Pb6S2SeTe3 [C2, no. 5], neutral Te interstitial, 36-atom cell
functional: HSE06
displacement d_max of the most displaced host atom: 1.134 Å

Nb4CoAs [P4/mcc, no. 124]
functional: SevenNet-l3i5 (machine-learned potential)
remark: without LO-TO splitting
highest Γ-point phonon frequency: 325 cm^-1

Rb2SiH5F [I4mm, no. 107]
functional: LDA
calculated minimum direct energy gap: 2.703 eV

(10-10)-oriented α-uranic oxide surface [P-3m1, no. 164], 9.8 Å film
functional: rVV10+U
specific surface energy: 0.87 J m⁻²

Ga5As4Sb [I-4, no. 82]
functional: r2SCAN+D3(BJ)-ATM
remark: doubtful: it includes the strain energy of another functional's geometry
formation enthalpy: -0.39 eV atom⁻¹

La2PdNiCu [P2_1/m, no. 11]
functional: r²SCAN
atomic volume: 21.8 Å³/atom

In4Al3P5Sb2 [Cm]
functional: PET-OMat-S (machine-learned potential)
compression modulus: 57 GPa

V2Pt3S3Se7 [Cm, no. 8]
functional: r2SCAN+D3(BJ)-ATM
calculated energy gap: 0.15 eV

CaCoO [P4_2/mmc, no. 131]
functional: HISS
remark: doubtful: the run may have ended in a false, metastable or unconverged electronic or spin state
calculated energy gap: 0.00 eV

Zr5GaSn3 [P6_3/mcm, no. 193], substitutional Ti impurity at the Zr site (8-fold site), 1 in 20
functional: PBEsol
mean density of states in a window of roughly ±0.4 eV centred on EF: 0.635 states/eV per atom

InSbSSe2 [P3m1, no. 156], 2D sheet, 1 layer
functional: HSEsol
electron effective mass m*: 0.16 mₑ

Ti13Nb3 [Amm2]
functional: r²SCAN
a: 6.530 Å
b-axis length: 8.880 Å
cell parameter along the c axis: 9.618 Å

Cu2ZnGeS2Se2 [Pmn21], (010) surface, 13.2 Å film
functional: vdW-DF3-opt1
electron affinity: 4.51 eV

Cd2HgZn3S6 [P3m1, no. 156], substitutional In impurity at the Zn site (site 1 of 3), 1 in 12
functional: SOGGA
remark: doubtful: the moment doesn't fit the electron count, so bands are partly filled on this k-mesh
net spin magnetic moment per cell: 0.555 μB
largest single-site spin moment (m_max): 0.086 μB

V2CrGaO6 [R3, no. 146], neutral vanadium interstitial, 40-atom cell
functional: r2SCAN+rVV10
net spin magnetic moment per cell: 9 μB
largest single-site spin moment (m_max): 2.373 μB

Al6Ge5 [R-3c], Zn substituting for Al, 1 in 24
functional: HSE06
calculated largest energy gap near the Fermi level: 0.695 eV
calculated ε(lowest unoccupied) − ε(highest occupied): 0.000 eV

NbMo2Se4Te2 [Cm, no. 8], 2D sheet, 1 layer
functional: HSE06+D3(BJ)
mean density of states in a window of roughly ±0.2 eV centred on EF: 0.292 states/eV per atom

(010)-oriented Ti2Mo3Si3 surface [Ibam, no. 72], 9.7 Å film
functional: r2SCAN+D3(BJ)
mean density of states in a window of roughly ±0.2 eV centred on EF: 0.679 states/eV per atom

Zr3RhN, (110) film, about 9 Å thick (on the ordered crystal's own axes), with Hf for the outermost Zr
functional: PBEsol
mean density of states in a window of roughly ±0.2 eV centred on EF: 0.831 states/eV per atom

ZnSn3Te4 [P4/mmm, no. 123]
functional: r²SCAN
atomic volume: 30.1 Å³/atom

Ag7Al [I4/mmm, no. 139]
functional: HSEsol
calculated energy gap: 0.00 eV

Co4PtNi2 [R3m, no. 160]
functional: MACE-MPA-0 (machine-learned potential)
compression modulus: 202 GPa

Hf6VAs2 [P-62m, no. 189]
functional: r²SCAN
mean density of states in a window of roughly ±0.2 eV centred on EF: 0.691 states/eV per atom

(100)-oriented CdHgZn3Se5 surface [Imm2, no. 44], 4.1 Å film
functional: LDA
electron affinity: 3.77 eV